Within r2SCAN+rVV10, rocksalt lanthanum monoxide is found to have an elastic shear modulus of 68 GPa and a Young's modulus E of 175 GPa.
Within r2SCAN+rVV10, cubic aluminium antimonide is found to have an elastic shear modulus of 32 GPa and a Young's modulus E of 81 GPa. Experimentally, it has a shear modulus of 32.5 GPa (isotropic average) and a Young's modulus of 83 GPa (polycrystal, 298 K).
Within r²SCAN, NbVInC in No. 164 is found to have an elastic shear modulus of 101 GPa and a Young's modulus E of 250 GPa.
Hf<sub>5</sub>B<sub>6</sub> in No. 65 was studied in r²SCAN, where its elastic shear modulus equals 193 GPa and its Young's modulus E equals 445 GPa.
Within r2SCAN+U, NiHfF<sub>6</sub> in No. 148 is found to have an elastic shear modulus of 27 GPa and a Young's modulus E of 50 GPa.
Ti5NbC3 in C2/m was studied in r2SCAN+rVV10, where its elastic shear modulus equals 68 GPa and its Young's modulus E equals 177 GPa.
LuNb<sub>2</sub>B<sub>4</sub> in No. 71 was studied in r²SCAN, where its elastic shear modulus equals 203 GPa and its Young's modulus E equals 473 GPa.
TlI in Fm-3m was studied in r2SCAN+rVV10, where its elastic shear modulus equals 7 GPa and its Young's modulus E equals 18 GPa.
Within r²SCAN, PrNi4As2 in P42/mnm is found to have an elastic shear modulus of 66 GPa and a Young's modulus E of 172 GPa.
Fe<sub>2</sub>Co<sub>3</sub>Si in No. 164 was studied in r²SCAN, where its elastic shear modulus equals 122 GPa and its Young's modulus E equals 308 GPa.
Within r²SCAN, Sr<sub>3</sub>AlAs<sub>3</sub> in No. 64 is found to have an elastic shear modulus of 26 GPa and a Young's modulus E of 66 GPa.
Within r2SCAN+rVV10, huttonite (thorium(IV) silicate) is found to have an elastic shear modulus of 74 GPa and a Young's modulus E of 193 GPa.
Cu<sub>2</sub>BeSnTe<sub>4</sub> in No. 121 was studied in r²SCAN, where its elastic shear modulus equals 27 GPa and its Young's modulus E equals 69 GPa.
h-barium metatitanate was studied in r²SCAN, where its elastic shear modulus equals 85 GPa and its Young's modulus E equals 216 GPa. Experimentally, BaTiO3 (P4mm) has a Young's modulus of 110 GPa. Experimentally, BaTiO3 (tetragonal, P4mm) has a shear modulus of 67 GPa (polycrystal, 293 K, isotropic average from single-crystal data).
Within r²SCAN, Y<sub>4</sub>Ti<sub>3</sub>O<sub>12</sub> in No. 2 is found to have an elastic shear modulus of 87 GPa and a Young's modulus E of 225 GPa.
Co<sub>3</sub>(C<sub>2</sub>O<sub>4</sub>)(SeO<sub>3</sub>)<sub>2</sub> in No. 12 was studied in r2SCAN+U, where its elastic shear modulus equals 29 GPa and its Young's modulus E equals 76 GPa.
Within r²SCAN, Nb3Te4 in P63/m is found to have an elastic shear modulus of 39 GPa and a Young's modulus E of 97 GPa.
Within r²SCAN, Ra<sub>3</sub>Cr<sub>2</sub>S<sub>6</sub> in No. 167 is found to have an elastic shear modulus of 31 GPa and a Young's modulus E of 78 GPa.
Within r²SCAN, Fe<sub>2</sub>Ni<sub>5</sub>Ga in No. 69 is found to have an elastic shear modulus of 84 GPa and a Young's modulus E of 220 GPa.
Within r²SCAN, TiRh<sub>2</sub> in No. 65 is found to have an elastic shear modulus of 96 GPa and a Young's modulus E of 253 GPa.
Sr<sub>3</sub>ErRhO<sub>6</sub> in No. 167 was studied in r2SCAN+rVV10, where its elastic shear modulus equals 70 GPa and its Young's modulus E equals 177 GPa.
Within r2SCAN+rVV10, NbSe2Cl2 in P-1 is found to have an elastic shear modulus of 17 GPa and a Young's modulus E of 44 GPa.
ZrAl<sub>4</sub>C<sub>4</sub> in No. 164 was studied in r²SCAN, where its elastic shear modulus equals 130.4 GPa and its Young's modulus E equals 317 GPa.
Within r²SCAN, BaMg<sub>4</sub>Pb<sub>2</sub> in No. 136 (spin-unpolarized) is found to have an elastic shear modulus of 20.2 GPa and a Young's modulus E of 51.4 GPa.
Sc2NiAs in P21/m was studied in r2SCAN+rVV10, where its elastic shear modulus equals 63 GPa and its Young's modulus E equals 157 GPa.
Within r2SCAN+rVV10, SrAg<sub>4</sub>Sb<sub>2</sub> in No. 166 is found to have an elastic shear modulus of 14 GPa and a Young's modulus E of 38 GPa.
Within r²SCAN, Zn<sub>2</sub>Ni<sub>3</sub>SbO<sub>8</sub> in No. 166 is found to have an elastic shear modulus of 69 GPa and a Young's modulus E of 184 GPa.
Within r²SCAN, V5Cr in Cmmm is found to have an elastic shear modulus of 35 GPa and a Young's modulus E of 97 GPa.
BiGaTeO<sub>6</sub> in No. 163 was studied in r²SCAN, where its elastic shear modulus equals 70 GPa and its Young's modulus E equals 181 GPa.
Within r²SCAN, potassium barium orthophosphate (KBaPO<sub>4</sub>) in No. 62 is found to have an elastic shear modulus of 31 GPa and a Young's modulus E of 80 GPa.
Sr<sub>6</sub>Y<sub>3</sub>Cu<sub>8</sub>FeO<sub>22</sub> in No. 10 was studied in r2SCAN+U, where its elastic shear modulus equals 65 GPa and its Young's modulus E equals 169 GPa.
InAlN2 in Pmc21 was studied in r²SCAN, where its elastic shear modulus equals 85 GPa and its Young's modulus E equals 220 GPa.